Relaxed structures from a DFT study of an O vacancy near the interface of SiO2 on Ge(001)

They can include metastable forms and reference structures, such as a clean host or a free molecule. Learned potentials proposed many of the starting structures, and made any amorphous part.

A periodic cell (Ge192H8O141Si60, charge +2), relaxed in HSE06:
401
Lattice="11.3532 11.3532 0 -11.3532 11.3532 0 -0.0758 -0.4005 28.642" pbc="T T T"
O -0.039 17.028 0.314
O -0.017 5.713 0.356
O -5.791 11.148 0.415
O 5.643 11.24 0.352
Ge -1.514 10.101 0.585
Ge 9.862 10.144 0.632
Ge -4.467 6.888 0.798
Ge -4.386 18.277 0.823
Ge -1.083 4.403 0.875
Ge -1.069 15.739 0.93
Ge 3.622 3.694 1.036
Ge 4.512 10.076 1.03
Ge 6.693 12.489 1.033
Ge 3.675 15.045 1.026
Ge 1.138 18.169 0.986
Ge 1.143 6.805 1.111
Ge -6.903 9.971 1.129
Ge -4.722 12.37 1.067
Ge -9.382 13.208 1.095
Ge 2.013 13.218 1.099
Ge -2.928 5.497 2.136
Ge -0.183 8.582 2.134
Ge -0.156 19.931 2.113
Ge -2.911 16.848 2.178
Ge 0.041 2.759 2.299
Ge 5.658 8.38 2.321
Ge -2.895 11.233 2.251
Ge 8.457 11.303 2.255
Ge -5.892 14.098 2.327
Ge 0.069 14.083 2.313
Ge 2.719 16.863 2.334
Ge 2.72 5.49 2.41
Ge -5.708 8.307 2.384
Ge -8.543 11.292 2.369
Ge 2.852 11.303 2.363
Ge 5.467 14.089 2.373
Ge -1.546 7.039 3.568
Ge 1.323 9.849 3.628
Ge -1.47 12.678 3.646
Ge -4.326 15.469 3.647
Ge 7.026 15.487 3.648
Ge -1.517 18.404 3.574
Ge 1.31 21.188 3.65
Ge 4.199 6.956 3.698
Ge -4.254 9.767 3.731
Ge 7.115 9.804 3.711
Ge 9.89 12.702 3.662
Ge 4.16 18.279 3.731
Ge -7.135 12.623 3.85
Ge 1.339 15.521 3.837
Ge 1.325 4.14 3.865
Ge 4.218 12.636 3.877
Ge -0.139 5.635 5.1
Ge 2.74 8.404 5.067
Ge -0.063 11.248 5.096
Ge 11.281 11.252 5.1
Ge -2.905 14.068 5.089
Ge 8.448 14.089 5.095
Ge -5.723 16.894 5.106
Ge 5.622 16.883 5.123
Ge -0.127 16.989 5.102
Ge -2.87 19.731 5.131
Ge 2.727 19.75 5.088
Ge -2.867 8.362 5.151
Ge -5.69 11.186 5.168
Ge 5.67 11.193 5.173
Ge -8.577 14.059 5.218
Ge 2.769 14.077 5.219
Ge -1.516 4.18 6.522
Ge -4.327 6.96 6.541
Ge 1.333 6.996 6.528
Ge -7.182 9.784 6.529
Ge -1.454 9.807 6.539
Ge 4.177 9.786 6.522
Ge -1.515 15.527 6.511
Ge -4.314 18.315 6.526
Ge 1.325 18.349 6.548
Ge -1.463 21.165 6.538
Ge 1.338 1.28 6.568
Ge -4.288 12.638 6.552
Ge 1.329 12.647 6.566
Ge 7.071 12.647 6.555
Ge -7.133 15.491 6.567
Ge 4.219 15.485 6.586
Ge -0.082 2.743 7.93
Ge 2.766 5.559 7.946
Ge -5.76 8.369 7.944
Ge 5.597 8.364 7.932
Ge -0.09 14.098 7.937
Ge -2.921 5.552 7.983
Ge -0.055 8.4 7.991
Ge -8.592 11.207 7.964
Ge -2.884 11.213 7.964
Ge 2.761 11.21 7.955
Ge 8.469 11.217 7.967
Ge 5.632 14.048 7.989
Ge -5.723 14.055 7.976
Ge -2.919 16.905 7.973
Ge 2.765 16.914 7.959
Ge -0.068 19.759 7.996
Ge 7.009 9.788 9.349
Ge 1.356 4.122 9.37
Ge -1.492 6.966 9.401
Ge 4.195 6.958 9.369
Ge -4.343 9.792 9.357
Ge 1.358 9.816 9.411
Ge -7.162 12.621 9.374
Ge 4.189 12.614 9.38
Ge -1.481 12.663 9.355
Ge 9.882 12.663 9.353
Ge -4.315 15.477 9.399
Ge 1.35 15.479 9.376
Ge 7.042 15.473 9.409
Ge -1.5 18.32 9.4
Ge 4.19 18.318 9.381
Ge 1.35 21.172 9.415
Ge -0.077 -0.081 10.805
Ge 2.768 2.679 10.798
Ge -0.057 5.53 10.805
Ge 5.6 5.534 10.803
Ge -8.567 8.391 10.796
Ge -2.935 8.394 10.802
Ge 2.797 8.381 10.792
Ge 8.409 8.392 10.802
Ge -5.756 11.193 10.801
Ge 5.599 11.18 10.8
Ge -0.078 11.268 10.796
Ge -2.897 14.039 10.799
Ge 2.767 14.034 10.795
Ge 8.466 14.03 10.801
Ge -0.064 16.893 10.807
Ge 5.604 16.89 10.804
Ge -1.453 4.065 12.22
Ge 4.207 4.078 12.206
Ge -4.351 6.97 12.233
Ge 1.384 6.964 12.186
Ge 6.99 6.97 12.237
Ge -1.537 9.87 12.183
Ge 9.805 9.874 12.18
Ge -4.315 12.598 12.195
Ge 7.041 12.588 12.19
Ge -1.467 15.432 12.216
Ge 4.206 15.436 12.201
Ge 1.37 18.335 12.188
Ge 1.357 1.284 12.27
Ge -7.173 9.792 12.254
Ge 4.189 9.777 12.257
Ge 1.349 12.639 12.256
Ge -0.058 8.467 13.494
Ge -0.079 19.833 13.502
Ge -2.91 5.49 13.563
Ge 2.791 5.5 13.594
Ge -5.72 13.984 13.621
Ge 5.643 13.984 13.603
Ge -2.924 16.852 13.572
Ge 2.793 16.877 13.573
Ge -0.069 2.66 13.729
Ge -5.784 8.369 13.696
Ge 5.566 8.353 13.722
Ge -8.612 11.179 13.705
Ge -2.956 11.223 13.703
Ge 2.747 11.184 13.676
Ge 8.384 11.206 13.712
Ge -0.07 14.036 13.706
Ge -1.418 6.953 14.81
Ge -1.446 18.327 14.822
Ge -4.278 4.046 15
Ge 4.178 12.616 15.044
Ge -4.293 15.408 15.016
Ge 1.331 15.562 15.047
Ge 1.334 4.185 15.086
Ge 4.12 6.913 15.111
Ge 1.342 9.739 15.092
Ge -4.375 9.764 15.14
Ge -7.172 12.61 15.079
Ge -1.509 12.618 15.149
Ge 4.131 18.29 15.085
Ge 1.314 21.092 15.118
Ge 6.967 9.756 15.171
Ge 9.833 12.589 15.161
Ge 0.388 6.155 16.22
Ge -2.636 8.441 16.25
Ge 0.376 17.519 16.193
Ge 2.232 7.846 16.349
Ge 3.041 14.365 16.292
Ge 5.474 16.645 16.325
Ge 2.235 19.192 16.338
Ge -2.673 19.77 16.318
Ge -2.557 3.04 16.421
Ge 3.022 2.968 16.368
Ge 5.43 5.246 16.37
Ge -2.56 14.408 16.426
Ge -0.339 10.899 16.479
Ge 10.972 10.868 16.532
Ge 5.529 11.236 16.544
H -1.469 4.11 16.561
Ge -5.791 11.224 16.551
H -1.482 15.484 16.584
O -1.417 9.556 16.826
O 4.219 15.541 16.897
O -1.455 20.878 16.918
O 4.231 4.105 16.995
O -4.648 12.258 17.436
O 6.635 12.342 17.362
O -3.052 7.598 17.736
O -4.925 5.704 17.772
O -0.404 5.97 17.809
H 2.526 8.181 17.811
O 2.422 13.709 17.825
O -0.471 17.387 17.761
O -3.148 18.893 17.78
H 2.535 19.517 17.8
O 2.445 2.31 17.932
O -6.734 10.467 17.875
O 4.603 10.451 17.864
O -5.027 16.975 17.868
O -2.956 2.684 18.118
O 5.667 8.088 18.104
O -5.592 8.151 18.063
O -2.973 14.076 18.137
O -0.08 0.006 18.217
O -0.069 11.357 18.181
Si -4.409 7.091 18.418
Si 6.846 7.03 18.459
Si 7.061 13.278 18.609
Si -4.191 13.179 18.667
O 1.355 15.933 18.754
O 1.471 4.573 18.86
Si -6.148 9.386 18.928
Si 5.178 9.381 18.936
O 5.915 14.334 18.984
Si 2.239 14.641 19.122
Si 2.252 3.226 19.23
Si 0.25 5.571 19.218
O -5.411 14.1 19.204
Si 0.208 16.982 19.161
O -2.322 10.391 19.358
O 8.969 10.584 19.401
Si -0.736 10.719 19.506
Si 10.564 10.79 19.559
O 6.443 9.956 19.728
O 3.601 15.217 19.731
O -4.927 9.997 19.778
O 0.879 6.876 19.938
O -0.096 9.298 19.893
O 0.842 18.297 19.855
O 3.635 3.662 19.955
O -4.124 7.074 20.032
O -7.236 8.839 19.968
O 4.096 8.868 20.008
O -3.846 12.353 20.014
O 7.273 12.436 19.964
O -0.235 20.686 19.96
O 7.071 6.934 20.078
O -0.865 16.3 20.143
O -0.83 4.841 20.156
Si -3.61 10.768 20.223
Si 7.631 10.894 20.232
Si 5.129 15.08 20.151
O 1.563 13.79 20.32
Si -6.202 14.854 20.323
O 1.518 2.445 20.443
O 5.637 16.564 20.436
O -0.536 11.758 20.731
O -0.509 0.474 20.769
Si 0.586 8.198 20.809
O -5.673 16.25 20.815
Si 0.551 19.584 20.783
Si -4.469 5.924 21.127
O -3.226 4.914 21.244
O -1.74 14.052 21.248
Si -4.442 17.189 21.241
O -1.87 2.681 21.286
Si -1.76 4.293 21.349
Si -7.91 8.332 21.331
O 1.934 20.243 21.311
Si 3.49 8.39 21.412
O 1.947 8.836 21.406
Si -1.667 15.66 21.364
O -3.159 16.243 21.351
O 3.372 18.071 21.432
O 3.493 6.751 21.561
O 5.228 14.347 21.593
O -3.388 10.505 21.805
O 7.82 10.647 21.81
Si -0.964 1.496 21.921
O 1.717 4.6 21.932
Si -0.86 12.839 21.868
O -6.234 14.011 21.867
Si 1.66 14.25 21.869
O 1.69 15.892 21.864
Si 1.518 2.971 21.969
O -0.253 7.721 22.119
O -0.215 19.057 22.118
Si 2.699 5.749 22.549
Si 2.697 17.024 22.475
O 0.271 2.253 22.649
O -4.895 6.41 22.621
O -7.118 8.938 22.616
O 4.278 9.071 22.642
O 0.423 13.505 22.574
O 6.532 6.417 22.709
O 2.954 13.762 22.674
O -1.06 4.696 22.756
O -6.515 11.472 22.839
O -0.963 16.013 22.783
O -8.601 13.823 22.904
Si 4.303 14.622 22.89
Si -5.701 12.821 23.011
Si -3.089 11.399 23.108
O 9.659 12.011 23.087
O -1.647 12.075 23.066
O -4.145 12.666 23.12
O 3.899 16.175 23.149
Si 8.164 11.431 23.177
Si -7.277 14.634 23.204
O 3.874 4.848 23.318
O 7.192 12.694 23.413
O 1.816 6.66 23.53
O 1.832 17.94 23.493
Si 0.399 7.48 23.587
O 4.91 11.505 23.564
Si 0.465 18.814 23.573
Si -7.001 10.138 23.678
Si 4.386 10.033 23.941
Si -1.444 5.265 24.212
O -2.998 5.606 24.165
Si -4.356 6.438 24.154
O 0.636 8.927 24.234
Si 5.815 12.65 24.247
O -6.314 13.795 24.198
O 5.093 14.082 24.165
Si -1.355 16.605 24.219
O -2.946 16.79 24.21
Si -4.233 17.739 24.217
O 0.756 20.258 24.211
O -8.421 10.443 24.369
O 7.956 10.402 24.397
O -3.339 10.532 24.429
O -0.602 6.613 24.491
O -4.069 7.99 24.473
O -0.584 17.989 24.484
O 7.544 7.859 24.64
O 2.926 10.235 24.576
O -5.863 9.878 24.804
O 5.488 9.421 24.966
Si -4.327 9.434 25.101
Si 7.087 9.306 25.189
Si -9.594 9.678 25.197
Si 1.653 9.574 25.294
O -1.174 4.218 25.41
O -5.235 5.796 25.373
O -5.202 17.096 25.383
O -1.049 15.58 25.453
O 6.099 12.389 25.821
O -3.004 13.844 26.031
O -8.876 8.575 26.139
O -10.457 10.712 26.097
O 8.279 13.855 26.061
O 2.224 8.386 26.229
O 0.824 10.65 26.175
Si -2.179 3.746 26.59
H -1.916 7.913 26.553
Si -2.066 15.123 26.597
H -1.694 19.373 26.61
O -3.948 9.408 26.676
Si -4.845 5.029 26.773
O 7.508 9.365 26.753
Si 6.864 13.463 26.761
O -5.337 14.832 26.838
O 5.989 14.844 26.812
Si -4.808 16.429 26.804
O -3.218 4.968 26.936
O -3.191 16.26 26.937
Si -4.275 13.671 26.952
Si -2.816 8.575 27.521
Si 8.666 8.556 27.566
Si -10.525 10.925 27.71
Si 2.455 19.756 27.743
Si 2.437 8.393 27.824
Si 0.81 10.904 27.778
O -1.431 3.283 27.931
O -9.703 12.272 28.049
O -4.328 12.556 28.002
O -1.508 14.572 27.985
O -5.451 5.783 28.078
O 5.946 5.755 28.123
O 1.647 12.249 28.07
O 1.852 18.322 28.139
H 3.875 3.641 28.231
O 3.942 8.813 28.206
O 7.188 12.898 28.219
H 3.946 14.958 28.22
O -7.426 8.639 28.336
O 2.038 6.949 28.379
O -9.845 9.585 28.36
O 1.466 9.557 28.449
O 10.739 11.018 28.424
O -0.63 11.038 28.494
O -3.292 18.726 28.465
O -3.455 7.573 28.586

A periodic cell (Ge192H8O141Si60, charge +1, net moment 1 μB), relaxed in HSE06:
401
Lattice="11.3532 11.3532 0 -11.3532 11.3532 0 -0.0758 -0.4005 28.642" pbc="T T T"
O -0.019 17.043 0.326
O -0.015 5.712 0.361
O -5.73 11.23 0.359
O 5.641 11.234 0.361
Ge -1.541 10.133 0.62
Ge 9.867 10.126 0.614
Ge -4.441 6.906 0.784
Ge -4.403 18.212 0.795
Ge -1.08 4.403 0.877
Ge -1.061 15.725 0.871
Ge 3.654 3.703 1.043
Ge 4.516 10.059 1.032
Ge -4.66 12.472 1.03
Ge 6.695 12.479 1.038
Ge 3.675 15.038 1.034
Ge 1.156 18.171 1.005
Ge 1.141 6.806 1.124
Ge -6.833 10.055 1.08
Ge -9.361 13.224 1.09
Ge 2.01 13.212 1.11
Ge -2.925 5.502 2.137
Ge -0.193 8.589 2.135
Ge -0.15 19.93 2.113
Ge 8.462 11.283 2.245
Ge -2.897 16.823 2.151
Ge 0.049 2.754 2.293
Ge 5.661 8.34 2.299
Ge -2.915 11.282 2.273
Ge 0.066 14.099 2.305
Ge 2.733 16.862 2.345
Ge 2.721 5.485 2.414
Ge -5.685 8.354 2.351
Ge -8.511 11.308 2.356
Ge 2.857 11.295 2.365
Ge -5.885 14.092 2.355
Ge 5.47 14.084 2.377
Ge -1.545 7.042 3.574
Ge 1.321 9.849 3.632
Ge 9.893 12.693 3.649
Ge -4.319 15.476 3.648
Ge 7.03 15.488 3.646
Ge -1.52 18.391 3.556
Ge 1.331 21.197 3.629
Ge 4.195 6.955 3.703
Ge -4.241 9.787 3.736
Ge 7.109 9.782 3.693
Ge -1.457 12.692 3.655
Ge 4.185 18.304 3.703
Ge 1.343 15.52 3.838
Ge 1.325 4.136 3.867
Ge -7.134 12.636 3.865
Ge 4.22 12.63 3.88
Ge -0.138 5.634 5.101
Ge 2.738 8.403 5.069
Ge -0.059 11.255 5.1
Ge 11.293 11.252 5.089
Ge -2.9 14.077 5.093
Ge 8.453 14.084 5.087
Ge -5.717 16.898 5.106
Ge 5.629 16.897 5.111
Ge -0.126 16.991 5.096
Ge -2.867 19.723 5.119
Ge 2.74 19.756 5.075
Ge -2.868 8.368 5.153
Ge -5.69 11.191 5.174
Ge 5.676 11.181 5.165
Ge -8.581 14.059 5.228
Ge 2.772 14.075 5.22
Ge -1.516 4.177 6.52
Ge -4.323 6.963 6.543
Ge 1.332 6.996 6.53
Ge 7.041 6.965 6.526
Ge -7.179 9.786 6.53
Ge -1.451 9.811 6.54
Ge 4.177 9.786 6.522
Ge 7.073 12.642 6.546
Ge -1.511 15.532 6.513
Ge 1.332 18.353 6.535
Ge -1.458 21.162 6.523
Ge 1.333 1.281 6.573
Ge -4.284 12.643 6.553
Ge 1.334 12.648 6.572
Ge -7.131 15.494 6.566
Ge 4.223 15.493 6.575
Ge -0.086 2.742 7.934
Ge 2.767 5.559 7.947
Ge -5.761 8.369 7.946
Ge 5.598 8.366 7.933
Ge -0.088 14.101 7.938
Ge -2.921 5.55 7.983
Ge -0.056 8.4 7.992
Ge -8.594 11.207 7.965
Ge -2.884 11.215 7.965
Ge 2.765 11.211 7.958
Ge 8.475 11.214 7.959
Ge 5.634 14.05 7.979
Ge -5.722 14.057 7.976
Ge -2.917 16.908 7.973
Ge 2.767 16.917 7.952
Ge -0.064 19.759 7.986
Ge 7.011 9.791 9.347
Ge 1.355 4.123 9.37
Ge -1.492 6.965 9.401
Ge 4.194 6.961 9.37
Ge -4.343 9.793 9.357
Ge 1.359 9.817 9.413
Ge -7.163 12.622 9.374
Ge 4.193 12.618 9.378
Ge -1.481 12.665 9.356
Ge 9.879 12.66 9.354
Ge -4.315 15.48 9.399
Ge 1.352 15.483 9.375
Ge 7.041 15.471 9.407
Ge -1.497 18.324 9.397
Ge 4.188 18.318 9.382
Ge 1.348 21.172 9.414
Ge -0.079 -0.083 10.807
Ge 2.766 2.678 10.799
Ge -0.058 5.529 10.807
Ge 5.599 5.536 10.804
Ge -8.571 8.39 10.797
Ge -2.938 8.393 10.803
Ge 2.796 8.382 10.793
Ge 8.41 8.395 10.801
Ge -5.758 11.193 10.8
Ge 5.602 11.184 10.8
Ge -0.079 11.269 10.796
Ge -2.899 14.04 10.799
Ge 2.767 14.036 10.795
Ge 8.463 14.028 10.802
Ge -0.065 16.895 10.806
Ge 5.601 16.888 10.803
Ge -1.455 4.063 12.221
Ge 4.203 4.08 12.206
Ge -4.354 6.967 12.234
Ge 1.382 6.967 12.188
Ge 6.989 6.973 12.237
Ge -1.54 9.87 12.183
Ge 9.803 9.873 12.184
Ge -4.319 12.599 12.195
Ge 7.04 12.589 12.197
Ge -1.469 15.434 12.216
Ge 4.205 15.436 12.204
Ge 1.366 18.335 12.192
Ge 1.354 1.283 12.271
Ge -7.176 9.792 12.254
Ge 4.189 9.779 12.256
Ge 1.346 12.64 12.256
Ge -0.062 8.468 13.496
Ge -0.085 19.83 13.51
Ge -2.913 5.487 13.564
Ge 2.788 5.502 13.595
Ge -5.725 13.984 13.619
Ge 5.64 13.985 13.609
Ge -2.927 16.853 13.572
Ge 2.788 16.876 13.576
Ge -0.072 2.659 13.732
Ge -5.79 8.366 13.695
Ge 5.564 8.355 13.724
Ge -8.616 11.177 13.707
Ge -2.962 11.223 13.703
Ge 2.743 11.185 13.676
Ge 8.384 11.205 13.717
Ge -0.075 14.036 13.708
Ge -1.424 6.953 14.811
Ge -1.455 18.325 14.832
Ge -4.279 4.046 15.006
Ge 4.172 12.615 15.045
Ge -4.301 15.41 15.013
Ge 1.329 4.188 15.086
Ge 4.116 6.915 15.114
Ge 1.336 9.742 15.095
Ge -4.382 9.763 15.139
Ge -7.178 12.611 15.079
Ge 1.325 15.562 15.05
Ge 4.126 18.289 15.087
Ge 1.312 21.089 15.123
Ge 6.965 9.757 15.176
Ge -1.518 12.62 15.15
Ge 9.834 12.584 15.169
Ge 0.382 6.157 16.223
Ge 0.369 17.516 16.202
Ge -2.645 8.439 16.251
Ge 3.035 14.364 16.294
Ge 5.47 16.647 16.328
Ge 2.23 19.188 16.343
Ge -2.684 19.765 16.332
Ge -2.559 3.035 16.427
Ge 3.017 2.971 16.367
Ge 5.427 5.248 16.373
Ge 2.226 7.847 16.351
Ge -2.572 14.411 16.426
Ge -0.349 10.9 16.481
Ge 10.972 10.86 16.542
Ge 5.522 11.236 16.544
H -1.471 4.105 16.569
Ge -5.799 11.223 16.551
H -1.493 15.486 16.583
O -1.422 9.552 16.823
O 4.216 15.539 16.894
O -1.456 20.868 16.921
O 4.224 4.109 16.995
O -4.647 12.252 17.428
O 6.617 12.351 17.365
O -3.062 7.597 17.737
O -4.939 5.709 17.781
O -0.415 5.975 17.81
H 2.518 8.182 17.813
O 2.416 13.713 17.827
O -0.482 17.383 17.768
O -3.164 18.906 17.802
H 2.533 19.515 17.805
O 2.429 2.314 17.927
O 4.594 10.445 17.859
O -6.746 10.47 17.873
O -5.024 16.973 17.867
O -2.958 2.675 18.122
O 5.644 8.074 18.12
O -5.6 8.159 18.067
O -2.998 14.089 18.133
O -0.075 -0.017 18.231
O -0.088 11.358 18.183
Si -4.42 7.096 18.424
Si 6.833 7.026 18.478
Si 7.052 13.281 18.613
Si -4.207 13.179 18.663
O 1.341 15.931 18.762
O 1.461 4.581 18.854
Si -6.163 9.391 18.933
Si 5.162 9.379 18.939
O 5.92 14.351 18.989
Si 2.234 14.645 19.126
Si 2.234 3.228 19.227
Si 0.236 5.57 19.22
O -5.446 14.077 19.194
Si 0.192 16.978 19.172
O -2.34 10.387 19.357
O 8.954 10.59 19.387
Si -0.756 10.717 19.508
Si 10.549 10.78 19.57
O 6.433 9.953 19.722
O 3.599 15.23 19.719
O -4.947 10.007 19.785
O 0.858 6.874 19.947
O -0.115 9.292 19.882
O 0.822 18.297 19.864
O 3.616 3.654 19.958
O -4.136 7.081 20.037
O -7.258 8.838 19.963
O 4.074 8.889 20.014
O -3.849 12.357 20.006
O 7.254 12.433 19.966
O -0.271 20.676 19.995
O -0.846 4.83 20.15
O 7.052 6.925 20.095
Si -3.624 10.773 20.228
Si 7.62 10.892 20.228
Si 5.122 15.089 20.154
O -0.879 16.296 20.152
O 1.573 13.784 20.324
Si -6.219 14.835 20.326
O 1.482 2.452 20.431
O 5.626 16.572 20.454
O -0.548 11.749 20.733
O -0.532 0.475 20.771
Si 0.564 8.202 20.812
O -5.684 16.235 20.797
Si 0.53 19.573 20.807
Si -4.478 5.936 21.138
O -3.237 4.923 21.245
O -1.746 14.044 21.242
O -1.898 2.68 21.292
Si -1.775 4.292 21.349
Si -7.927 8.334 21.332
O -3.173 16.23 21.348
Si -4.46 17.171 21.258
O 1.916 20.242 21.314
Si 3.467 8.399 21.414
O 1.924 8.845 21.405
Si -1.68 15.652 21.378
O 3.357 18.071 21.432
O 3.466 6.759 21.545
O 5.213 14.342 21.587
O -3.398 10.512 21.807
O 7.816 10.638 21.802
Si -0.988 1.495 21.925
O 1.685 4.609 21.915
Si -0.873 12.832 21.872
O -6.255 13.999 21.862
Si 1.652 14.245 21.876
O 1.687 15.887 21.864
Si 1.49 2.979 21.957
O -0.278 7.732 22.122
O -0.223 19.033 22.142
Si 2.673 5.754 22.533
Si 2.691 17.021 22.478
O 0.247 2.258 22.643
O -4.897 6.427 22.631
O -7.127 8.943 22.606
O 4.252 9.074 22.648
O 0.418 13.492 22.571
O 6.498 6.379 22.726
O 2.946 13.761 22.686
O -1.071 4.696 22.753
O -0.969 15.994 22.79
O 2.725 2.478 22.883
O -6.522 11.47 22.878
Si 4.297 14.619 22.892
Si -5.716 12.826 23.045
Si -3.109 11.41 23.114
O 9.642 12.005 23.092
O -1.659 12.069 23.068
O -4.157 12.678 23.095
O 3.899 16.173 23.144
Si 8.15 11.412 23.179
Si -7.301 14.64 23.186
O 3.846 4.853 23.291
O 7.175 12.673 23.412
O 1.793 6.665 23.516
O 1.833 17.93 23.504
Si 0.377 7.484 23.589
O 4.885 11.503 23.575
Si 0.448 18.777 23.601
Si -7.013 10.126 23.691
Si 4.364 10.029 23.953
Si -1.456 5.259 24.212
O -3.012 5.59 24.165
Si -4.357 6.443 24.168
O 0.615 8.927 24.243
O -6.352 13.815 24.192
O 5.092 14.08 24.163
Si -1.373 16.55 24.248
O -2.954 16.781 24.187
Si -4.259 17.695 24.241
O 0.731 20.225 24.241
Si 5.802 12.642 24.252
O -8.443 10.414 24.368
O 7.938 10.376 24.389
O -3.366 10.529 24.421
O -0.619 6.609 24.49
O -4.05 7.986 24.5
O -0.581 17.932 24.509
O 7.506 7.833 24.631
O 2.905 10.229 24.59
O -5.886 9.826 24.814
O 5.47 9.419 24.973
Si -4.339 9.435 25.116
Si 7.069 9.277 25.186
Si -9.608 9.654 25.209
Si 1.631 9.569 25.308
O -1.18 4.208 25.406
O -5.242 5.799 25.382
O -5.203 17.046 25.404
O -1.1 15.508 25.452
O 6.09 12.387 25.826
O -3.036 13.777 26.02
O -10.461 10.697 26.108
O 8.277 13.844 26.065
O 2.2 8.375 26.238
O -8.884 8.558 26.152
O 0.806 10.643 26.193
H -1.85 8.024 26.546
Si -2.182 3.738 26.59
Si -2.137 15.01 26.594
H -1.728 19.311 26.607
O 7.502 9.345 26.746
O -3.953 9.416 26.689
Si -4.464 13.368 26.72
Si -4.848 5.027 26.778
Si 6.859 13.46 26.765
O -5.352 14.756 26.795
O 5.986 14.842 26.811
Si -4.81 16.29 26.807
O -3.221 4.959 26.93
O -3.186 16.218 26.952
Si -2.796 8.606 27.522
Si 8.65 8.525 27.562
Si -10.516 10.924 27.72
Si -8.865 8.419 27.76
Si 2.431 8.39 27.831
Si 0.802 10.899 27.797
O -1.431 3.284 27.932
O -9.701 12.277 28.049
O -1.417 14.548 27.951
O 5.948 5.694 28.112
O -5.447 5.774 28.091
O 1.657 12.235 28.082
H 3.92 3.649 28.243
O 3.935 8.823 28.196
O -4.111 12.828 28.203
O 7.179 12.896 28.224
H 3.954 14.954 28.23
O 1.928 18.333 28.193
O -7.383 8.71 28.302
O 2.046 6.947 28.398
O -9.828 9.59 28.376
O 10.748 11.014 28.434
O -3.4 7.508 28.512
O 1.457 9.548 28.461
O -0.626 11.043 28.528
O -3.314 18.756 28.523
